Simulation summary

Crystal	Case	Theory	Remark	Result
TiN (100), bare	reaction [C6H5N]H* + AlH3(NMe3) → [C6H5N]AlH2(NMe3)* + H2 (AlH3(NMe3) = trihydrido(trimethylamine)aluminium) at a full inhibitor layer of aniline (bound by aniline → C6H6N* + ½ H2; 4.5 per nm²), 1.78 nm² supercell, gas pressure 10 Pa	transition-state theory on optB88-vdW//r²SCAN+rVV10	not checked against measurements; its electronic state is in doubt; with estimated vibrations	activation energy for reaction out of the adsorbed state from the Arrhenius equation at 250 °C 2.23 eV; log10 of the forward rate constant from the adsorbed state (s⁻¹) at 250 °C -9.0
amorphous SiO<sub>2</sub> surface with a Si-CH<sub>3</sub> density of 4.1 nm⁻²	reaction Mo(PhEt)2 → Mo(PhEt)* + PhEt (Mo(PhEt)2 = bis(ethylbenzene)molybdenum), 1.45 nm² supercell, gas pressure 10 Pa	transition-state theory on HSE06-D3(BJ)//r²SCAN+rVV10	r2SCAN+rVV10 missed its lab check on sticking probabilities; a higher saddle may lie on the way; a lower path may exist; an unconfirmed saddle; from a constrained structure, not a true saddle; may include the release of crowding strain; one patch of a glass that a learned potential made; the slab may have a lower form	activation energy for reaction out of the adsorbed state from the Arrhenius equation at 250 °C 1.83 eV; log10 of the forward rate constant from the adsorbed state (s⁻¹) at 250 °C -3.9; log10 of the reactive sticking coefficient at 250 °C -20.0
amorphous HfO2 with 6.7 OH per nm²	reaction O-H* + HfCp(OMe)3 → O-Hf(OMe)3* + CpH (HfCp(OMe)3 = (cyclopentadienyl)trimethoxohafnium) at a full inhibitor layer of (dimethylamino)trimethylsilane (bound by SiMe3(NMe2) + H* → SiC3H9* + C2H7N; 2.5 per nm²), less one molecule per cell,, 1.19 nm² cell, gas at 10 Pa	transition-state theory on ωB97M-V//r²SCAN+rVV10	not checked against measurements; one patch of a glass that a learned potential made; with estimated vibrations	activation energy for reaction out of the adsorbed state from the Arrhenius equation at 250 °C 0.99 eV; log10 of the forward rate constant from the adsorbed state (s⁻¹) at 250 °C 2.5; decadic logarithm of the reverse reaction rate constant, k in s⁻¹, at 250 °C -4.5; log10 of the reactive sticking coefficient at 250 °C -4.1
clean W(110)	reaction C4H9S* + H2O → BuSH + OH* at a full inhibitor layer of butanethiol (bound by BuSH → C4H9S* + ½ H2; 6.1 per nm²), 1.48 nm² supercell, gas pressure 10 Pa	transition-state theory on optB88-vdW//r²SCAN+rVV10	r2SCAN+rVV10 missed its lab check on layers' densities and losses; includes a rearrangement of the surface	activation energy for reaction out of the adsorbed state from the Arrhenius equation at 250 °C 0.30 eV; log10 of the forward rate constant from the adsorbed state (s⁻¹) at 250 °C 9.5